{"compound": "adsorbate-free Ru(0001) against model SiOCH (methylated a-SiO2, 2.8 Si-bound CH3 and 1.4 OH per square nanometre)", "system": "initial uptake of RuO4 after the inhibitor bis(dimethylamino)dimethylsilane (100 Pa; a layer with a one-molecule gap in each cell wherever it stays, which leaves SiOCH with none), partial pressure of the precursor: 10 Pa", "method": "transition-state theory on r²SCAN+rVV10 (no better than guessing on published processes)", "remark": "this method missed its lab check on sticking probabilities; first steps on ideal surfaces, not a film's selectivity; one patch of a glass that a learned potential made; the slab may have a lower form; this approach missed its lab check on selectivity; uptake on Ru(0001) may be too high; uptake on SiOCH may be too low", "orders of magnitude by which uptake on Ru(0001) is faster than on SiOCH at 150 °C": 13.2, "orders of magnitude by which uptake on Ru(0001) is faster than on SiOCH at 250 °C": 11.5, "orders of magnitude by which uptake on Ru(0001) is faster than on SiOCH at 350 °C": 10.2}